ScCuGe (P-62m, No. 189), (10-10) surface plane, 16.7 Å thin film | HSE | work function φ 3.04 eV